First-principles data

With DFT (PBEsol), we obtain for the neutral copper vacancy in gamma-CuI (32-atom cell, I-rich) an energy of formation of -1.04 eV.